First-principles data

Q: What does r²SCAN+rVV10 give for triclinic C7H6N4S in P-1, no. 2?
A: The electron band mass is 9.90 m_e.

Task: estimate the r2SCAN meta-GGA result for tetragonal AlCuMn2 in P4mm, no. 99.
Answer: Cu–Al nearest-neighbor distance 2.56 Å and Mn–Mn nearest-neighbor distance 2.57 Å